Ti(cyclo[CCHCHCHCH])(CH3)2Cp adsorbed on Si/Ti-terminated Ti5Si3(0001) by rev-vdW-DF2 (remark: the program warned about an electronic state; an adsorbate's ring lies on the surface, and has nearly left its metal) -> C-H bond length of the adsorbed species 1.18 Å, longest C–C bond in the adsorbed species 1.47 Å